First-principles data

The point defect Sn_Si⁰ in SiSn (No. 69) (supercell size: 48 atoms, chemical potential limit: Si-rich) was studied in optB86b-vdW (remark: doubtful: it includes the strain energy of another functional's geometry), where its formation energy E_f equals -0.60 eV.
Within N12, the point defect V_Sr⁰ in HIOSr (No. 12) (32-atom supercell, referenced to the pure elements) (remark: doubtful: it includes the strain energy of another functional's geometry) is found to have a formation energy E_f of 8.11 eV.
Within PBEsol, the point defect N_i⁰ in tantalum niobium carbide Ta4Nb2C3 (No. 157) (27-atom supercell, referenced to the pure elements) is found to have a formation energy E_f of -2.17 eV.
The point defect V_Se⁰ (next to 3 Hg and 1 Zn) in mercury zinc selenide HgZnSe2 (No. 31) (32-atom supercell, referenced to the pure elements) was studied in HSE06 (remark: doubtful: it includes the strain energy of another functional's geometry), where its formation energy E_f equals 1.70 eV.
Within r²SCAN, the point defect La_In⁰ (next to 6 In, 6 La and 2 Sr) in SrLa5In6 intermetallic (No. 71) (24-atom supercell, referenced to the pure elements) is found to have a formation energy E_f of 1.41 eV.
Within TM, the point defect V_La⁰ (3-fold site) in La8Sb5Si (No. 82) (28-atom supercell, referenced to the pure elements) (remark: doubtful: it includes the strain energy of another functional's geometry) is found to have a formation energy E_f of 2.55 eV.
The point defect V_Se⁰ (next to 4 Pb and 2 Sn) in magnesium lead tin selenide MgPb2Sn2Se5 (No. 44) (30-atom supercell, referenced to the pure elements) was studied in PBEsol, where its formation energy E_f equals 1.99 eV.
The point defect V_Te⁰ in cesium lanthanum telluride CsLaTe2 (No. 194) (32-atom supercell, referenced to the pure elements) was studied in PBEsol+D3(BJ) (remark: doubtful: it includes the strain energy of another functional's geometry), where its formation energy E_f equals 4.53 eV.